| crystal | space group | method | range-separation parameter μ [Å⁻¹] |
|---|---|---|---|
| GaAlP₂ | No. 115 | a fit to the RPA's screening (on r²SCAN's bands) | 1.23 |
| GaAlAs₂ | No. 160 | a fit to the RPA's screening (on r²SCAN's bands) | 1.18 |
| Li₃LuO₃ | No. 221 | a fit to the RPA's screening (on r²SCAN's bands) | 1.31 |
| BaCuSF (barium copper sulfide fluoride) | No. 129 | a fit to the RPA's screening (on r²SCAN's bands) | 1.31 |
| RbBiSe₂ | No. 166 | a fit to the RPA's screening (on r²SCAN's bands) | 1.15 |
| Li₂BeH₄ (lithium tetrahydridoberyllate) | No. 148 | a fit to the RPA's screening (on r²SCAN's bands) | 1.16 |
| Ca(N₃)₂ (calcium diazide) | No. 97 | a fit to the RPA's screening (on r²SCAN's bands) | 1.38 |
| BiTeF | P63mc | a fit to the RPA's screening (on r²SCAN's bands) | 1.16 |
| Tl₂SeS | No. 69 | a fit to the RPA's screening (on r²SCAN's bands) | 1.20 |
| Na₆BiH₂Cl | No. 31 | a fit to the RPA's screening (on r²SCAN's bands) | 1.04 |
| RbGaH₂ | No. 62 | a fit to the RPA's screening (on r²SCAN's bands) | 1.09 |
| Cs₂TeBr₆ (cesium hexabromotellurate) | No. 164 | a fit to the RPA's screening (on r²SCAN's bands) | 1.16 |
| MgIn₂Te₄ (magnesium indium telluride) | No. 82 | a fit to the RPA's screening (on r²SCAN's bands) | 1.12 |
| K₄TeO₅ | No. 79 | a fit to the RPA's screening (on r²SCAN's bands) | 1.37 |
| Li₃AlP₂ | No. 122 | a fit to the RPA's screening (on r²SCAN's bands) | 1.17 |
| Li₄ZnP₂ | No. 160 | a fit to the RPA's screening (on r²SCAN's bands) | 1.20 |
| BaBiF₆ | No. 148 | a fit to the RPA's screening (on r²SCAN's bands) | 1.34 |
| ZnAl₂S₄ (zinc aluminum sulfide) | No. 227 | a fit to the RPA's screening (on r²SCAN's bands) | 1.30 |
| MgSbS₂Br | No. 12 | a fit to the RPA's screening (on r²SCAN's bands) | 1.23 |
| RbHSe | P4/nmm | a fit to the RPA's screening (on r²SCAN's bands) | 1.16 |
| Sc₄N₂S₃ | No. 58 | a fit to the RPA's screening (on r²SCAN's bands) | 1.34 |
| wurtzite-derived orthorhombic zinc tin nitride | No. 33 | a fit to the RPA's screening (on r²SCAN's bands) | 1.35 |
| Al3PSe3 | Pc | a fit to the RPA's screening (on r²SCAN's bands) | 1.19 |
| RhVO₄ (rhodium orthovanadate) | No. 109 | a fit to the RPA's screening (on r²SCAN's bands) | 1.44 |
| α-BaZn2As2 | Pnma | a fit to the RPA's screening (on r²SCAN's bands) | 1.24 |
| KClO₄·H₂O | No. 1 | a fit to the RPA's screening (on r²SCAN's bands) | 1.44 |
| Na₂TeI₆ | No. 162 | a fit to the RPA's screening (on r²SCAN's bands) | 1.10 |
| CaZn₂N₂ | No. 194 | a fit to the RPA's screening (on r²SCAN's bands) | 1.40 |
| LiCaH₃ | No. 167 | a fit to the RPA's screening (on r²SCAN's bands) | 1.25 |
| Cs₂KBiBr₆ | No. 164 | a fit to the RPA's screening (on r²SCAN's bands) | 1.13 |
| Al(N₃)₃ (aluminium azide) | No. 148 | a fit to the RPA's screening (on r²SCAN's bands) | 1.14 |
| alpha-BaZn₂P₂ | - | a fit to the RPA's screening (on r²SCAN's bands) | 1.27 |